Calculated properties

1. monolayer Bi2Te2S stacked on monolayer PtSe2: r2SCAN+rVV10 with HSE06 band edges (remark: this method failed a lab check: barrier for holes) valence band step from Bi2Te2S to PtSe2 -0.210 eV
2. monolayer PtSe2 stacked on monolayer WSeTe: r2SCAN+rVV10 with HSE06 band edges (remark: this method failed a lab check: barrier for holes) valence band step from PtSe2 to WSeTe 1.03 eV
3. monolayer BiOCl stacked on monolayer MoSi2N4: r2SCAN+rVV10 with HSE06 band edges (remark: this method failed a lab check: barrier for holes) valence band step from BiOCl to MoSi2N4 2.25 eV
4. YOBr on MoS2: r2SCAN+rVV10 with HSE06 band edges (remark: this method failed a lab check: barrier for holes) valence band step from YOBr to MoS2 1.79 eV
5. monolayer CdBr2 stacked on monolayer arsenene: r2SCAN+rVV10 with HSE06 band edges (remark: this method failed a lab check: barrier for holes) valence band step from CdBr2 to arsenene 2.23 eV
6. monolayer SnS stacked on monolayer PbFI: r2SCAN+rVV10 with HSE06 band edges (remark: this method failed a lab check: barrier for holes) valence band step from SnS to PbFI -1.91 eV
7. monolayer YOI stacked on monolayer PtSe2: r2SCAN+rVV10 with HSE06 band edges (remark: this method failed a lab check: barrier for holes) valence band step from YOI to PtSe2 1.06 eV
8. monolayer LaOBr stacked on monolayer GaSe: r2SCAN+rVV10 with HSE06 band edges (remark: this method failed a lab check: barrier for holes) valence band step from LaOBr to GaSe 1.59 eV